Simulation summary

compound, symmetry, theory, result
tetragonal ScPd5Sb, P4/mmm, r²SCAN, theoretical bandgap energy 0.00 eV
tetragonal Hf3TiCN3, P4mm, PET-OMAD-S (machine-learned potential), ΔEf -1.72 eV atom⁻¹